Simulation summary

tetragonal BaMg2PtSi [I4mm, tetragonal] by r2SCAN-L -> electronic DOS in a window of about ±0.2 eV centered on the Fermi energy 0.420 states/eV per atom
orthorhombic Ba2Au2Sn [Immm, orthorhombic], +3% biaxial strain in the (100) plane by AM05 -> electronic DOS in a window of about ±0.2 eV centered on the Fermi energy 0.392 states/eV per atom